## the gas-phase dissociation PFBr → PBr + F
CCSD(T)//ωB97X-D3(BJ) results
remark: not checked against measurements
bond dissociation energy at 0 K: 4.72 eV

## gas-phase bond fission of ZrOI yielding ZrI + O
CCSD(T)//ωB97X-D3(BJ) results
remark: not checked against measurements; some of this molecule's thresholds have a large triples correction; a ground state's spin is unsure
bond dissociation energy at 0 K: 8.07 eV

## gas-phase bond fission of CFBrI₂ yielding CFI₂ + Br
r2SCAN-D4//ωB97X-D3(BJ) results
remark: not checked against measurements
bond dissociation energy at 0 K: 2.30 eV

## gas-phase dissociation ZnEt(iPr) → Zn(iPr) + C2H5
ωB97M-V//ωB97X-D3(BJ) results
remark: not checked against measurements
bond dissociation energy at 0 K: 2.74 eV

## gas-phase bond fission of PI₂ yielding PI + I
r2SCAN-D4//ωB97X-D3(BJ) results
remark: not checked against measurements
bond dissociation energy at 0 K: 2.08 eV

## ZrCl₂(OH) + OH dissociation channel of the isolated ZrCl₂(OH)₂ molecule
PBE0-D3(BJ)//ωB97X-D3(BJ) results
remark: not checked against measurements
bond dissociation energy at 0 K: 5.25 eV

## the gas-phase dissociation TaFCl4 → TaFCl3 + Cl
B2GP-PLYP-D3(BJ)//ωB97X-D3(BJ) results
remark: not checked against measurements
bond dissociation energy at 0 K: 3.92 eV

## gas-phase dissociation Zn(NHtBu) → Zn + NHtBu
r2SCAN-D4//ωB97X-D3(BJ) results
remark: not checked against measurements
bond dissociation energy at 0 K: 0.86 eV

## gas-phase dissociation TaCl5(thf) → TaCl4(thf) + Cl, thf: tetrahydrofuran
PBE0-D3(BJ)//ωB97X-D3(BJ) results
remark: not checked against measurements
bond dissociation energy at 0 K: 3.70 eV

## the gas-phase dissociation EtOH → CH2OH + CH3, parent molecule: ethanol
PBE0-D3(BJ)//ωB97X-D3(BJ) results
remark: not checked against measurements
bond dissociation energy at 0 K: 3.57 eV

## the gas-phase dissociation InMe(NMe3) → In(NMe3) + CH3
ωB97M-V//ωB97X-D3(BJ) results
remark: not checked against measurements
bond dissociation energy at 0 K: 2.35 eV

## gas-phase bond fission of HN₃ yielding N₂H + N, parent molecule: hydrazoic acid
ωB97M-V//ωB97X-D3(BJ) results
remark: not checked against measurements
bond dissociation energy at 0 K: 4.36 eV

## SiH₃ + NCO dissociation channel of the isolated SiH₃(NCO) molecule
ωB97M-V//ωB97X-D3(BJ) results
remark: not checked against measurements
bond dissociation energy at 0 K: 4.99 eV

## gas-phase dissociation TeMeBr → TeBr + CH3
CCSD(T)//ωB97X-D3(BJ) results
remark: not checked against measurements
bond dissociation energy at 0 K: 2.18 eV

## gas-phase dissociation SiMe3(nBu) → SiMe2(nBu) + CH3
B2GP-PLYP-D3(BJ)//ωB97X-D3(BJ) results
remark: not checked against measurements
bond dissociation energy at 0 K: 3.87 eV

## the gas-phase dissociation InH2(NEtMe) → InH2 + NEtMe
ωB97M-V//ωB97X-D3(BJ) results
remark: not checked against measurements
bond dissociation energy at 0 K: 2.67 eV